compound & space group & method & result \\
\hline
alpha-BaHf(PO$_{4}$)$_{2}$ & - & HSE06 & net spin moment 0.0 μB/atom \\
MnRh2Se4 & Fd-3m & r²SCAN & net spin moment 0.0 μB/atom \\
NaHgAs (sodium mercury arsenide) & P6$_{3}$/mmc, #194 & r2SCAN+rVV10 & net spin moment 0.0 μB/atom \\
Sr$_{2}$CrVO$_{6}$ (strontium chromium vanadium oxide) & Fm$\bar{3}$m, #225 & HSE06 & calculated min. direct gap 2.24 eV; ρ 5.54 g cm⁻³ \\
lithium metaborate & Aem2, #39 & r2SCAN+rVV10 & net spin moment 0.0 μB/atom \\
Cu$_{2}$AlCrO$_{4}$ (copper aluminum chromium oxide) & P$\bar{3}$m1, #164 & r2SCAN+U & highest magnetic moment on any atom 2.40 μB; μ$_{0M}$ 0.00 T; magnetic energy difference ΔE = E$_{other}$ − E$_{FM}$ (lowest-energy other order) -32 meV per magnetic atom \\
TlBSe$_{3}$ & Cc, #9 & HSEsol & calculated min. direct gap 2.13 eV; ρ 6.29 g cm⁻³; energy relative to competing phases 1 meV/atom \\
NaFe$_{2}$Se$_{2}$ (sodium iron selenide) & C2/m, #12 & r²SCAN & formation energy per atom -0.6 eV/atom \\